Calculated properties

## Pb0.867Sn0.133Se (Fm-3m), random alloy
r2SCAN+rVV10 results
volume: 28.7 Å³/atom

## calcium nickel silicide (Ca2NiSi) (R3m, rhombohedral)
r2SCAN+rVV10 results
enthalpy of formation: -0.45 eV atom⁻¹

## Ag2HgSnTe2Se2 (100) surface (C2, monoclinic), outermost layer half a layer of Ag, subsurface Te, from the bulk band edges
hybrid DFT (HSE06) results
ionisation energy: 5.22 eV

## Ca3Ga2P4 (C2/c), (100) surface, ending in Ga over P, from the bulk band edges
DFT (r2SCAN) results
electron affinity (EA): 2.96 eV

## La-Mn-Sn compound La3Mn4Sn4 (Immm, orthorhombic), (011)-oriented surface, outermost layer La, subsurface Mn, Sn, Sn and Mn
DFT (r2SCAN) results
local magnetic moment of the topmost Mn atoms: 4.15 μ_B

## Yb-Ag compound YbAg2 (I4/mmm, tetragonal), (101)-oriented surface, outermost layer half a layer of Ag, subsurface Ag
DFT (r2SCAN) results
workfunction: 3.95 eV

## Cu2HgGe0.267Sn0.733S4 (I-42m, tetragonal), disordered solid solution
DFT (r2SCAN) results
mixing energy: 2.1 meV per atom
solid-solution interaction parameter W: 0.085 eV per shared site
D_calc: 5.58 g/cm^3
excess volume relative to Vegard's law: 0.0 %

## indium tin telluride (In2SnTe) (I-42d, tetragonal), (101)-oriented surface, outermost layer half a layer of In, subsurface Te, from the bulk band edges
hybrid DFT (HSE06) results
electron affinity (EA): 4.59 eV

## D019 MoIr3, migration of the Ir vacancy, path: the easiest
r2SCAN on a learned potential's paths results
E_mig: 3.13 eV

## Bi2(SeO3)3 (bismuth selenite) (P21/c, monoclinic), Cl_O, site 4e at 0.06 0.05 0.43
r2SCAN with HSE06 band edges results
(+/0) charge transition level above the VBM: 2.53 eV
(+/0) charge transition level below the CBM: 2.25 eV
(0/−) charge transition level above the VBM: 2.93 eV
(0/−) charge transition level below the CBM: 1.85 eV

## tetragonal hafnium oxide, Hf_i, in the growth that favours it most
r2SCAN with HSE06 band edges results
remark: further charges may be stable
formation energy E_f of the defect with charge +4 for a Fermi level at the top of the valence band: -12.86 eV
formation energy E_f of the defect with charge +3 for a Fermi level at the top of the valence band: -8.63 eV
formation energy E_f of the defect with charge +2 for a Fermi level at the top of the valence band: -4.40 eV
formation energy E_f of the defect with charge +1 for a Fermi level at the top of the valence band: 0.25 eV
formation energy E_f of the defect with charge 0 for a Fermi level at the top of the valence band: 4.93 eV

## PtOF2 (Pca21, orthorhombic), F_i
r2SCAN+rVV10 with HSE06 band edges results
(+/0) charge transition level above the VBM: 0.55 eV
(+/0) charge transition level below the CBM: 1.86 eV
(0/−) charge transition level above the VBM: 2.07 eV
(0/−) charge transition level below the CBM: 0.35 eV

## thiospinel CuZr2S4 (111) surface, outermost layer half a layer of Zr, subsurface Cu
DFT (r2SCAN) results
Δz of surface Zr (positive away from the slab center): -0.55 Å

## TbCrO4 (terbium chromate(V)) (I41/amd, tetragonal), (110)-oriented surface, outermost layer 2 O, subsurface TbCr, pattern: 2 of 2 that end so
DFT (r2SCAN) results
E_surf: 0.81 J m-2

## K4B10O15(OH)4 (C2/c), (11-1) surface, ending in K over half a plane of K2H2 and O
DFT (r2SCAN) results
E_surf: 0.47 J m-2

## β-silicon nitride, Au_i migration, +1 charge state
RPA+ on r2SCAN's orbitals results
remark: this method missed its lab check
E_mig for diffusion along [0 0 1]: 0.19 eV